DFT results

| Crystal | System | Functional | Remark | Result |
|---|---|---|---|---|
| Sc diffusion in bulk hcp Ru | - | r2SCAN | this method missed its lab check | diffusion activation energy Q, including any defect formation 4.81 eV |
| Mn migration in bulk Cu | - | RPBE+D4 | the same calculation in r2SCAN missed its lab check | diffusion activation energy Q, including any defect formation 2.46 eV |
| bulk diffusion of Ti in fcc Ir | - | r2SCAN | this method missed its lab check | diffusion activation energy Q, including any defect formation 4.43 eV |
| B diffusion along the coincidence interface of Rh(111) with Ta-terminated WC-type TaN(0001) | matched at 16:13 surface cells, rotated by 13.9°, TaN strained by 1.5% and 1.5% | RPBE | the same calculation in r2SCAN missed its lab check; an idealized interface | total activation energy for diffusion along [-101] 1.76 eV; total activation energy for diffusion along [1-21] 1.76 eV; activation energy in the easiest direction minus the bulk value -0.29 eV; lowest grain-boundary diffusion activation energy relative to bulk, including the segregation energy -0.57 eV |
| O diffusion along a Σ9 symmetric tilt grain boundary in bcc Nb with (114) boundary plane and [1-10] tilt axis | - | r2SCAN | this method missed its lab check | total activation energy for diffusion along [1-10] 1.08 eV; total activation energy for diffusion along [22-1] 1.17 eV; activation energy in the easiest direction minus the bulk value -0.02 eV; lowest grain-boundary diffusion activation energy relative to bulk, including the segregation energy 0.11 eV |
| intergranular diffusion of N along the Σ13 (510)[001] symmetric tilt grain boundary of bcc Mo | - | PBEsol | the same calculation in r2SCAN missed its lab check | total activation energy for diffusion along [001] 0.79 eV; total activation energy for diffusion along [1-50] 2.41 eV; activation energy in the easiest direction minus the bulk value 0.00 eV; lowest grain-boundary diffusion activation energy relative to bulk, including the segregation energy -1.93 eV |
| magnesium diffusion along the coincidence-site-lattice interface between iridium (111) and titanium-terminated TiN(111) | 16:13 lattice match, 13.9° rotation, strains of 0.8% and 0.8% in TiN | r2SCAN | this method missed its lab check; an idealized interface; metastable, as the host can rebuild around the defect | total activation energy for diffusion along [-101] 3.81 eV; total activation energy for diffusion along [1-21] 3.81 eV; activation energy in the easiest direction minus the bulk value -0.45 eV; lowest grain-boundary diffusion activation energy relative to bulk, including the segregation energy -0.59 eV |
| B diffusion along the coincidence interface of Rh(111) with O-terminated α-quartz SiO2(0001) | 13:4 lattice match, 13.9° rotation, strains of -1.5% and -1.5% in SiO2 | PBEsol | the same calculation in r2SCAN missed its lab check; an idealized interface; metastable, as the host can rebuild around the defect; a path might leave an antisite behind; some host atoms leave their sites in the lowest form | total activation energy for diffusion along [-101] 2.22 eV; total activation energy for diffusion along [1-21] 2.22 eV; activation energy in the easiest direction minus the bulk value -0.09 eV; lowest grain-boundary diffusion activation energy relative to bulk, including the segregation energy -3.11 eV |
| La diffusion within the Σ5 symmetric tilt grain boundary with (210) boundary plane and [001] tilt axis in fcc Rh | - | PBEsol | the same calculation in r2SCAN missed its lab check | total activation energy for diffusion along [001] 3.45 eV; total activation energy for diffusion along [1-20] 4.26 eV |
| S diffusion along the coincidence interface of Ir(111) with bcc Ta(110) | 6:5 surface unit cells, twist angle 19.5°, in-plane strain in Ta of 0.8% and -1.3% | RPBE | the same calculation in r2SCAN missed its lab check; an idealized interface; metastable, as the host can rebuild around the defect; the defect probably lies lower away from the interface | total activation energy for diffusion along [-101] 0.51 eV; total activation energy for diffusion along [1-21] 0.51 eV |
| indium diffusion along the coincidence-site-lattice interface between rhodium (111) and titanium-terminated TiN(111) | 16:13 lattice match, 13.9° rotation, strains of -0.4% and -0.4% in TiN | r2SCAN | this method missed its lab check; an idealized interface; metastable, as the host can rebuild around the defect | total activation energy for diffusion along [-101] 3.15 eV; total activation energy for diffusion along [1-21] 3.15 eV; activation energy in the easiest direction minus the bulk value -0.28 eV; lowest grain-boundary diffusion activation energy relative to bulk, including the segregation energy -0.54 eV |
| Si GB diffusion in fcc Al (along the Σ3(111)[1-10] STGB) | - | r2SCAN | this method missed its lab check | total activation energy for diffusion along [1-10] 1.30 eV; total activation energy for diffusion along [11-2] 1.30 eV; activation energy in the easiest direction minus the bulk value -0.05 eV; lowest grain-boundary diffusion activation energy relative to bulk, including the segregation energy -0.08 eV |
| oxygen diffusion along the CSL heterointerface of Rh(111) and Al-terminated α-phase Al2O3(0001) | 3:1 lattice match, 30° rotation, strains of -2.2% and -2.2% in Al2O3 | r2SCAN | this method missed its lab check; an idealized interface; some host atoms leave their sites in the lowest form; the cell's two interfaces act on each other across the thin layer | total activation energy for diffusion along [-101] 1.19 eV; total activation energy for diffusion along [1-21] 1.19 eV |
| Co interfacial diffusion along the coincidence boundary between Cu(111) and 3C-SiC(111) terminated by Si | 13:9 lattice match, 13.9° rotation, strains of -1.4% and -1.4% in SiC | r2SCAN | this method missed its lab check; an idealized interface | total activation energy for diffusion along [-101] 2.00 eV; total activation energy for diffusion along [1-21] 2.00 eV; activation energy in the easiest direction minus the bulk value 0.02 eV; lowest grain-boundary diffusion activation energy relative to bulk, including the segregation energy -0.24 eV |
| tin diffusion along the coincidence-site-lattice interface between copper (111) and titanium-terminated TiN(111) | 4:3 lattice match, 30° rotation, strains of -2.4% and -2.4% in TiN | RPBE | the same calculation in r2SCAN missed its lab check; an idealized interface | total activation energy for diffusion along [-101] 1.30 eV; total activation energy for diffusion along [1-21] 1.30 eV; activation energy in the easiest direction minus the bulk value -0.16 eV; lowest grain-boundary diffusion activation energy relative to bulk, including the segregation energy -0.57 eV |
| Hf diffusion along the coincidence interface of Cu(111) with bcc Ta(110) | 14:10 surface unit cells, twist angle 10.2°, in-plane strain in Ta of 3.1% and -2.7% | RPBE | the same calculation in r2SCAN missed its lab check; an idealized interface | total activation energy for diffusion along [-101] 1.48 eV; total activation energy for diffusion along [1-21] 1.48 eV; activation energy in the easiest direction minus the bulk value 0.03 eV; lowest grain-boundary diffusion activation energy relative to bulk, including the segregation energy -0.35 eV |